First-principles data

HSE06 (partly with r2SCAN force constants) + T-matrix and Boltzmann transport run on 3C-SiC, substitutional bismuth on the silicon site (Bi_Si), [defect] = 1×10²⁰ cm⁻³, q = +1, ignoring scattering from mobile carriers (remark: the same calculation in r2SCAN missed its lab check on dopants that give free carriers; from a small supercell, whose images affect the defect strongly) finished: mean inverse phonon lifetime at 2 THz from the defect mass difference alone = 4.7 ns⁻¹, mean inverse phonon lifetime at 3 THz from the defect mass difference alone = 71 ns⁻¹, mean inverse phonon lifetime at 4 THz from the defect mass difference alone = 890 ns⁻¹, mean inverse phonon lifetime at 6 THz from the defect mass difference alone = 120 ns⁻¹, mean inverse phonon lifetime at 8 THz from the defect mass difference alone = 64 ns⁻¹, mean inverse phonon lifetime at 12 THz from the defect mass difference alone = 64 ns⁻¹
r2SCAN + T-matrix and Boltzmann transport run on MgO in Fm-3m, substitutional phosphorus on the oxygen site (P_O), [defect] = 1×10²⁰ cm⁻³, q = -1, ignoring scattering from mobile carriers (remark: this method missed its lab check on dopants that give free carriers) finished: mean inverse phonon lifetime at 2 THz from the defect mass difference alone = 0.033 ns⁻¹, mean inverse phonon lifetime at 3 THz from the defect mass difference alone = 0.17 ns⁻¹, mean inverse phonon lifetime at 4 THz from the defect mass difference alone = 0.59 ns⁻¹, mean inverse phonon lifetime at 6 THz from the defect mass difference alone = 3.7 ns⁻¹, mean inverse phonon lifetime at 8 THz from the defect mass difference alone = 8.9 ns⁻¹, mean inverse phonon lifetime at 12 THz from the defect mass difference alone = 19 ns⁻¹
HSE06 (partly with r2SCAN force constants) + T-matrix and Boltzmann transport run on ZnInGaO4 in R3m, substitutional magnesium on the indium site (Mg_In), ordered cell, defect charge +1, defect density 1e20 cm⁻³, scattering by free carriers not included (remark: the same calculation in r2SCAN missed its lab check on dopants that give free carriers; the real, disordered material conducts heat much less well) finished: mean inverse phonon lifetime at 0.5 THz from the defect mass difference alone = 0.0087 ns⁻¹, mean inverse phonon lifetime at 1 THz from the defect mass difference alone = 0.13 ns⁻¹, mean inverse phonon lifetime at 1.5 THz from the defect mass difference alone = 0.64 ns⁻¹, mean inverse phonon lifetime at 2 THz from the defect mass difference alone = 1.5 ns⁻¹, mean inverse phonon lifetime at 3 THz from the defect mass difference alone = 12 ns⁻¹, mean inverse phonon lifetime at 4 THz from the defect mass difference alone = 27 ns⁻¹
HSE06 (partly with r2SCAN force constants) + T-matrix and Boltzmann transport run on ZB GaAs, substitutional niobium on the gallium site (Nb_Ga), charge state 0, 2 unpaired spins, defect concentration 1e20 cm⁻³ (remark: the same calculation in r2SCAN missed its lab check; leaves out scattering by the defect's spin or reorientation; from a small supercell, whose images affect the defect strongly) finished: mean inverse phonon lifetime at 0.5 THz from the defect mass difference alone = 0.0012 ns⁻¹, mean inverse phonon lifetime at 1 THz from the defect mass difference alone = 0.024 ns⁻¹, mean inverse phonon lifetime at 1.5 THz from the defect mass difference alone = 0.22 ns⁻¹, mean inverse phonon lifetime at 2 THz from the defect mass difference alone = 2.1 ns⁻¹, mean inverse phonon lifetime at 3 THz from the defect mass difference alone = 3.5 ns⁻¹, mean inverse phonon lifetime at 4 THz from the defect mass difference alone = 0.58 ns⁻¹
HSE06 (partly with r2SCAN force constants) + T-matrix and Boltzmann transport run on wurtzite ZnO, substitutional titanium on the zinc site (Ti_Zn), [defect] = 1×10²⁰ cm⁻³, q = +2, ignoring scattering from mobile carriers (remark: the same calculation in r2SCAN missed its lab check on dopants that give free carriers; the longest shear waves are probably too slow) finished: mean inverse phonon lifetime at 0.5 THz from the defect mass difference alone = 0.00077 ns⁻¹, mean inverse phonon lifetime at 1 THz from the defect mass difference alone = 0.012 ns⁻¹
r2SCAN + T-matrix and Boltzmann transport run on diamond cubic Si in Fd-3m, substitutional rhenium impurity (Re_Si), [defect] = 1×10²⁰ cm⁻³, q = -1, ignoring scattering from mobile carriers (remark: this method missed its lab check on dopants that give free carriers) finished: mean inverse phonon lifetime at 1 THz from the defect mass difference alone = 1.1 ns⁻¹, mean inverse phonon lifetime at 1.5 THz from the defect mass difference alone = 9.9 ns⁻¹, mean inverse phonon lifetime at 2 THz from the defect mass difference alone = 100 ns⁻¹, mean inverse phonon lifetime at 3 THz from the defect mass difference alone = 170 ns⁻¹, mean inverse phonon lifetime at 4 THz from the defect mass difference alone = 78 ns⁻¹, mean inverse phonon lifetime at 6 THz from the defect mass difference alone = 73 ns⁻¹
r2SCAN + T-matrix and Boltzmann transport run on zinc-blende AlP in F-43m, substitutional zinc on the aluminum site (Zn_Al), [defect] = 1×10²⁰ cm⁻³, q = -1, ignoring scattering from mobile carriers (remark: this method missed its lab check on dopants that give free carriers) finished: mean inverse phonon lifetime at 1 THz from the defect mass difference alone = 0.074 ns⁻¹, mean inverse phonon lifetime at 1.5 THz from the defect mass difference alone = 0.47 ns⁻¹, mean inverse phonon lifetime at 2 THz from the defect mass difference alone = 2.1 ns⁻¹, mean inverse phonon lifetime at 3 THz from the defect mass difference alone = 39 ns⁻¹, mean inverse phonon lifetime at 4 THz from the defect mass difference alone = 63 ns⁻¹, mean inverse phonon lifetime at 6 THz from the defect mass difference alone = 34 ns⁻¹
HSE06 (partly with r2SCAN force constants) + T-matrix and Boltzmann transport run on tetragonal rutile SnO2, substitutional zirconium on the tin site (Zr_Sn), defect conc. 1E20/cm³, charge 0 (remark: the same calculation in r2SCAN missed its lab check) finished: mean inverse phonon lifetime at 1.5 THz from the defect mass difference alone = 0.043 ns⁻¹, mean inverse phonon lifetime at 2 THz from the defect mass difference alone = 0.16 ns⁻¹, mean inverse phonon lifetime at 3 THz from the defect mass difference alone = 1.2 ns⁻¹, mean inverse phonon lifetime at 4 THz from the defect mass difference alone = 7.7 ns⁻¹, mean inverse phonon lifetime at 6 THz from the defect mass difference alone = 11 ns⁻¹, mean inverse phonon lifetime at 8 THz from the defect mass difference alone = 6.3 ns⁻¹
PBEsol (partly with r2SCAN force constants) + T-matrix and Boltzmann transport run on zinc-blende InP in F-43m, Be on In's site, charge -1, no free-carrier scattering, 1e20 defects/cm³ (remark: the same calculation in r2SCAN missed its lab check on dopants that give free carriers) finished: mean inverse phonon lifetime at 0.5 THz from the defect mass difference alone = 0.047 ns⁻¹, mean inverse phonon lifetime at 1 THz from the defect mass difference alone = 0.84 ns⁻¹, mean inverse phonon lifetime at 1.5 THz from the defect mass difference alone = 5.6 ns⁻¹, mean inverse phonon lifetime at 2 THz from the defect mass difference alone = 27 ns⁻¹, mean inverse phonon lifetime at 3 THz from the defect mass difference alone = 230 ns⁻¹
HSE06 (partly with r2SCAN force constants) + T-matrix and Boltzmann transport run on w-AlN, substitutional gadolinium on the aluminum site (Gd_Al), defect conc. 1E20/cm³, charge 0 (remark: the same calculation in r2SCAN missed its lab check) finished: mean inverse phonon lifetime at 2 THz from the defect mass difference alone = 4.5 ns⁻¹, mean inverse phonon lifetime at 3 THz from the defect mass difference alone = 59 ns⁻¹, mean inverse phonon lifetime at 4 THz from the defect mass difference alone = 490 ns⁻¹, mean inverse phonon lifetime at 6 THz from the defect mass difference alone = 100 ns⁻¹, mean inverse phonon lifetime at 8 THz from the defect mass difference alone = 58 ns⁻¹, mean inverse phonon lifetime at 12 THz from the defect mass difference alone = 74 ns⁻¹
r2SCAN + T-matrix and Boltzmann transport run on cubic BAs in F-43m, P on As's site, neutral, 1e20 defects/cm³ (remark: this method missed its lab check) finished: mean inverse phonon lifetime at 1.5 THz from the defect mass difference alone = 0.074 ns⁻¹, mean inverse phonon lifetime at 2 THz from the defect mass difference alone = 0.23 ns⁻¹, mean inverse phonon lifetime at 3 THz from the defect mass difference alone = 1.2 ns⁻¹, mean inverse phonon lifetime at 4 THz from the defect mass difference alone = 4.5 ns⁻¹, mean inverse phonon lifetime at 6 THz from the defect mass difference alone = 32 ns⁻¹, mean inverse phonon lifetime at 8 THz from the defect mass difference alone = 50 ns⁻¹
PBEsol (partly with r2SCAN force constants) + T-matrix and Boltzmann transport run on β-Ga2O3, substitutional scandium on the gallium site (Sc_Ga), 1 × 10²⁰ charge-neutral defects per cm³ on octahedral gallium sites (remark: the same calculation in r2SCAN missed its lab check; the longest shear waves are probably too slow) finished: mean inverse phonon lifetime at 1 THz from the defect mass difference alone = 0.011 ns⁻¹
HSE06 (partly with r2SCAN force constants) + T-matrix and Boltzmann transport run on C in Fd-3m, substitutional nitrogen impurity (N_C), charge 0, 1 unpaired e⁻, defect conc. 1E20/cm³ (remark: the same calculation in r2SCAN missed its lab check; leaves out scattering by the defect's spin or reorientation; from a small supercell, whose images affect the defect strongly) finished: mean inverse phonon lifetime at 4 THz from the defect mass difference alone = 0.0011 ns⁻¹, mean inverse phonon lifetime at 6 THz from the defect mass difference alone = 0.0060 ns⁻¹, mean inverse phonon lifetime at 8 THz from the defect mass difference alone = 0.021 ns⁻¹, mean inverse phonon lifetime at 12 THz from the defect mass difference alone = 0.14 ns⁻¹, mean inverse phonon lifetime at 16 THz from the defect mass difference alone = 0.76 ns⁻¹, mean inverse phonon lifetime at 24 THz from the defect mass difference alone = 2.7 ns⁻¹
r2SCAN + T-matrix and Boltzmann transport run on zinc-blende AlAs in F-43m, Sb on As's site, neutral, 1e20 defects/cm³ (remark: this method missed its lab check) finished: mean inverse phonon lifetime at 0.5 THz from the defect mass difference alone = 0.0063 ns⁻¹, mean inverse phonon lifetime at 1 THz from the defect mass difference alone = 0.12 ns⁻¹, mean inverse phonon lifetime at 1.5 THz from the defect mass difference alone = 0.93 ns⁻¹, mean inverse phonon lifetime at 2 THz from the defect mass difference alone = 6.1 ns⁻¹, mean inverse phonon lifetime at 3 THz from the defect mass difference alone = 26 ns⁻¹, mean inverse phonon lifetime at 4 THz from the defect mass difference alone = 16 ns⁻¹
PBEsol (partly with r2SCAN force constants) + T-matrix and Boltzmann transport run on zinc-blende InAs in F-43m, Be on In's site, charge -1, no free-carrier scattering, 1e20 defects/cm³ (remark: the same calculation in r2SCAN missed its lab check on dopants that give free carriers; the host's gap nearly or wholly closes in this functional) finished: mean inverse phonon lifetime at 0.5 THz from the defect mass difference alone = 0.060 ns⁻¹, mean inverse phonon lifetime at 1 THz from the defect mass difference alone = 1.3 ns⁻¹, mean inverse phonon lifetime at 1.5 THz from the defect mass difference alone = 15 ns⁻¹, mean inverse phonon lifetime at 2 THz from the defect mass difference alone = 40 ns⁻¹
HSE06 (partly with r2SCAN force constants) + T-matrix and Boltzmann transport run on sapphire (Al2O3), substitutional germanium on the aluminum site (Ge_Al), [defect] = 1×10²⁰ cm⁻³, q = -1, ignoring scattering from mobile carriers (remark: the same calculation in r2SCAN missed its lab check on dopants that give free carriers) finished: mean inverse phonon lifetime at 2 THz from the defect mass difference alone = 0.25 ns⁻¹, mean inverse phonon lifetime at 3 THz from the defect mass difference alone = 1.7 ns⁻¹, mean inverse phonon lifetime at 4 THz from the defect mass difference alone = 8.5 ns⁻¹, mean inverse phonon lifetime at 6 THz from the defect mass difference alone = 140 ns⁻¹, mean inverse phonon lifetime at 8 THz from the defect mass difference alone = 84 ns⁻¹, mean inverse phonon lifetime at 12 THz from the defect mass difference alone = 38 ns⁻¹